crystal & space group & system & functional & workfunction [eV] \\
\hline
tetragonal Co2Ni3Cu2 & #107 & (100)-oriented surface, 3.7 Å thick film & GGA-PBEsol & 4.5 \\